MS-PBEl run on cubic Rb3Bi, (110) surface plane, 9.5 Å film (remark: doubtful: it includes the strain energy of another functional's geometry) finished: surface energy = 0.20 J/m²
hybrid DFT (HSE06) run on GaO (gallium monoxide), (110)-oriented film, about 9 Å thick (remark: doubtful: a missing or small moment may come from starting with too little spin, or none) finished: computed band gap = 0.00 eV
WC run on AgAuAl in Fmm2 (remark: doubtful: it includes the strain energy of another functional's geometry) finished: energy of mixing from Au2Al and Ag2Al in the I4/mmm structure = -24.20 meV/atom
hybrid DFT (HSE06) run on Mg2NH in Fd-3m finished: onset of strong absorption (10 per μm) = 3.732 eV, reflectance at 589 nm = 14.94 %, refractive index at 589 nm = 2.260, extinction coefficient at 589 nm = 0.010, refractive index at 193 nm = 2.303, extinction coefficient at 193 nm = 1.203
r2SCAN+D3(BJ) run on HfGe2BiO8 in I-4m2, (100) surface plane, 6.8 Å film finished: density of states within about 0.2 eV of the Fermi level = 0.192 states/eV per atom
DFT (r2SCAN) run on SnGe2 in Cmcm, (001) surface plane, 13.7 Å film, hydrogen-capped finished: distance between the film's outermost nuclei other than H = 11.59 Å, shortest distance between two atoms other than H = 2.452 Å
r2SCAN+D3(BJ)-ATM run on BaSr2Sc2O6 in I4/mmm finished: formation energy = -3.38 eV per atom
PET-MAD-S 1.6 (machine-learned potential) run on TiTaMo3 in Fmm2 finished: bulk modulus = 165 GPa
DFT (LDA) run on BaLaTe2 in R-3m, Se on the Te site, 1 in 14 (remark: doubtful: it includes the strain energy of another functional's geometry) finished: substitution energy = -0.59 eV
GFN1-xTB (tight binding) run on NbMoS2Se2 in Pmm2, neutral interstitial O atom, 24-atom cell finished: density of states within about 0.4 eV of the Fermi level = 0.744 states/eV per atom
r2SCAN+SOC run on ZrPt6Zn5 in C2/m, neutral Pt-site vacancy (next to 4 Pt, 7 Zn and 1 Zr), 36-atom cell finished: density of states within about 0.4 eV of the Fermi level = 0.273 states/eV per atom
PBE0-1/3 run on Cd6SSe2Te3 in C222, neutral Se-site vacancy, 24-atom cell finished: computed widest gap near the Fermi level = 2.606 eV, computed gap between filled and empty levels = 2.606 eV
DFT (r2SCAN) run on Ga3AlBAs5 in Cm, Sn on the Ga site (site 2 of 3), 1 in 15 finished: lattice constant a = 12.87 Å, lattice constant b = 3.922 Å, lattice constant c = 9.541 Å, mean distance from the doped site to its 4 nearest neighbours = 2.587 Å, change in volume per atom = 1.246 %
DFT (PBEsol) run on Cu4CdHgSn2Te8 in Amm2 finished: formation energy = -0.15 eV per atom
DFT (PBEsol) run on InGa3Se4Te2 in Cm, neutral Te-site vacancy (next to 1 Ga and 2 In), 30-atom cell, from the pure elements finished: formation energy = 1.47 eV
rMS-RPBEl run on Sr2MgIr3Sb4 in P-4m2, neutral Sb-on-Ir antisite (4-fold site), 30-atom cell finished: density of states within about 0.4 eV of the Fermi level = 0.389 states/eV per atom
TM run on Ti2Cr2Al7Ga5 in I-42m finished: density of states within about 0.4 eV of the Fermi level = 0.403 states/eV per atom, spin polarisation near the Fermi level = -7.16 %, largest spin moment on one atom = 2.216 μB
DFT (PBEsol) run on Mg2RuSn in P6_3/mmc, (11-20) surface plane, 9.1 Å film finished: density of states within about 0.2 eV of the Fermi level = 0.522 states/eV per atom
BEEF-vdW run on RhAuIn4 in P4/mmm, (101) surface plane, 3.7 Å film finished: work function = 4.09 eV
vdW-DF-cx run on TaMoSi in Ima2, (010) surface plane, 6.0 Å film finished: density of states within about 0.2 eV of the Fermi level = 0.763 states/eV per atom
PET-OMAD-S (machine-learned potential) run on Pd7InGe2 in I4/mmm, (100) surface plane, 8.0 Å film finished: surface energy = 1.47 J/m²
HLE17 run on Sc3Ru2Al in P4/mmm finished: density of states within about 0.2 eV of the Fermi level = 0.537 states/eV per atom
hybrid DFT (HSE06) run on TaTe4 (tantalum tetratelluride) in C2/c, Lu on the Ta site, 1 in 6 finished: computed gap between filled and empty levels = 0.000 eV
OFR2 run on LaPt in Cmcm, neutral Pt-site vacancy, 24-atom cell, La-rich (remark: doubtful: it includes the strain energy of another functional's geometry) finished: formation energy = -0.05 eV
DFT (r2SCAN) run on CoPt7 in Fm-3m, Cu substituting for Co, 1 in 4 finished: lattice constant a = 7.816 Å, mean distance from the doped site to its 12 nearest neighbours = 2.770 Å, change in volume per atom = -0.163 %
r2SCAN+rVV10 run on FeZn in P4/mmm, (110) surface, 7.1 Å film (remark: doubtful: it includes the strain energy of another functional's geometry) finished: surface energy = 2.10 J/m²
SCAN+rVV10 run on In7GaAs7Sb in Cm, Cd substituting for In (site 1 of 5), 1 in 14 (remark: doubtful: it includes the strain energy of another functional's geometry) finished: substitution energy = 0.77 eV
hybrid DFT (HSE06) run on Au2AgTe4 in C2/c, neutral Ag-site vacancy, 28-atom cell, from the pure elements (remark: doubtful: it includes the strain energy of another functional's geometry) finished: formation energy = 1.04 eV
DFT (r2SCAN) run on In5As2Sb3 in C2/m, (110) surface plane, 7.8 Å film (remark: doubtful) finished: work function = 4.39 eV
DFT (r2SCAN) run on Zr6C3N2 in C2/m, (110) surface plane, 4.7 Å film finished: density of states within about 0.2 eV of the Fermi level = 0.595 states/eV per atom
r2SCAN-L run on Hf2PdSi2 in C2/m, (100) surface plane, 13.4 Å film finished: work function = 4.13 eV
OFR2 run on VCuAu in Ama2 (remark: doubtful: it includes the strain energy of another functional's geometry) finished: energy of mixing from VAu2 and VCu2 in the Cmcm structure = 3.616 meV/atom